We ran WC on a Hf_Cu⁰ center in trigonal HfNiCuIn (P-3m1) (32-atom cell) and found that its density of states N(E) averaged over approximately EF ± 0.4 eV is 0.572 states/eV per atom. We ran r2SCAN+SOC on Ta substituting for Ca in SrCaGaSi (Amm2) (1 in 7) and found that its density of states N(E) averaged over approximately EF ± 0.4 eV is 0.426 states/eV per atom. We ran AM05 on tetragonal Ca2PtNiN (P4/mmm) and found that its density of states N(E) averaged over approximately EF ± 0.4 eV is 0.394 states/eV per atom. We ran HISS on tetragonal La4Ge2As (I-42d) and found that its density of states N(E) averaged over approximately EF ± 0.4 eV is 0.633 states/eV per atom.